Simulation summary

The band of the bend of OH bonded to Si (the 2nd highest in wavenumber of 3 such; one mode per cell) at the reacting site after the step O-H* + SiMe2(NMe2)2 → O-SiMe2(NMe2)* + HNMe2 on α-cristobalite SiO2(101) surface with 4.9 single silanol groups per nm² (1.6 nm² surface cell) was studied in rev-vdW-DF2 (remark: not checked against measurements; the product may have lower forms), where its infrared intensity (per cell, field normal to the surface) equals 1.5 km/mol.